Computed values

According to r2SCAN meta-GGA, monoclinic AlZr5Si2N (C2/c) has a net spin moment of 0.0 Bohr magnetons per atom.

At the r2SCAN+rVV10 level, tetragonal ZnHgAg (I4mm) shows a net spin moment of 0.0 Bohr magnetons per atom.

At the r2SCAN meta-GGA level, cubic AlRe2Ta (Fm-3m) shows a net spin moment of 0.0 Bohr magnetons per atom.

According to HSE06 hybrid DFT, trigonal AlLaN2 (P3_1) has a net spin moment of 0.0 Bohr magnetons per atom.

At the HSE06 hybrid DFT level, hexagonal LuB3O6 (P6_3/mmc) shows a net spin moment of 0.0 Bohr magnetons per atom.

At the HSE06 hybrid DFT level, Be2Ga4Sn2SiO14 (P21) shows a net spin moment of 0.0 Bohr magnetons per atom.

According to HSEsol, AsP4 (Cmc21) has a net spin moment of 0.0 Bohr magnetons per atom.

At the r2SCAN+rVV10 level, MgIn3Sb3Te (R3m) shows a net spin moment of 0.0 Bohr magnetons per atom.